First-principles data

Task: estimate the DFT-HSE06 result for Ge1 O4 Ti1 (P2/c) (temperature: 300).
Answer: c-axis lattice thermal conductivity at 300 K from the Boltzmann transport equation with HSE06 12.38 W/(m·K)

Q: What does DFT-HSE06 give for Mo1 P6 Si2 W1 (P-3m1)?
A: The theoretical electronic band gap is 0.86 eV.

Task: estimate the DFT-r2SCAN result for the (310) Gd3 O1 Zn1 surface (Pm-3m).
Answer: work function 2.95 eV

Task: estimate the DFT-r2SCAN result for Bi3 Cs2 Sb1 (R-3m).
Answer: volume per atom 37.8 Å3/atom

Task: estimate the Boltzmann equation in r²SCAN result for ScSbO4 (Pnc2).
Answer: r2SCAN BTE coherent share of κ_lat at 300 K 1.60 %, κL anisotropy (max/min) at 300 K from the r²SCAN phonon BTE 1.12, minimum over directions of the lattice thermal conductivity κl at 300 K from r2SCAN Boltzmann transport 17.58 W/(m·K), mean ratio of phonon line width to phonon frequency at 300 K (DFT-BTE, r2SCAN) 0.93 % and r2SCAN BTE lattice thermal conductivity at 300 K, averaged over x, y and z 18.49 W/(m·K)

Task: estimate the DFT-r2SCAN result for the (001) Ag1 Al5 H2 O10 Pd2 surface (P2/m).
Answer: specific surface energy 0.71 J/m²

Q: What does DFT-r2SCAN give for O1 Rb3 (P63/mcm)?
A: The minimum principal-axis plasma energy ħω_p,min is 1.72 eV, the second-largest principal plasma energy ħω_p as a fraction of the largest is 0.72, the solar absorptance of a flat surface is 75 %, the visible light transmittance of a film 10 nm thick is 87 %, the Q_LSP (−ε′/ε″) at 633 nm is 0.00 and the R(633 nm) is 17 %.

Task: estimate the DFT-r2SCAN result for Ag1 Al1 Ge1 Se4 (I-4).
Answer: volume per atom 25.5 Å3/atom